Calculated properties

According to GFN1-xTB (tight binding), Bi4Te3Se3 (R-3m) has a single-crystal elastic constant C44 of 7.43 GPa and a Poisson's ratio ν_H in the Hill approximation of 0.383.

According to LDA, Ge substituting for C in Sr2Sc2CAs2 (P-6m2) (1 in 4) has a density of states within about 0.4 eV of the Fermi energy of 0.403 states/eV per atom.

According to PBE, the (1 0 0) face of PtCu2 intermetallic (C2/m) (d_slab = 11.9 Å) has a calculated E_g of 0.00 eV.

According to revPBE, the InAlPAs (11-20) surface (R3m) (d_slab = 6.2 Å) (remark: doubtful: it includes the strain energy of another functional's geometry) has a surface formation energy of 0.52 J/m2.